DFT results

Formula	Symmetry	System	Method	Remark	Hole mass (harmonic mean over directions) [m_e]
Mg3Cd2Zn3O8	Cm	at 6 GPa	r2SCAN meta-GGA	-	1.107
C$_4$H$_{12}$F$_4$O$_2$Se$_2$Sn$_2$	P$\bar{1}$	-1.2% uniaxial strain parallel to [100]	PBEsol+D3(BJ)	doubtful: the cell may not be fully relaxed	2.551
KSeO$_2$F	P2$_1$/m	-	r2SCAN meta-GGA	-	3.001
CaPb$_3$Ge$_2$O$_8$	C2	+0.5% uniaxial strain parallel to [010]	r2SCAN+SOC	doubtful	1.774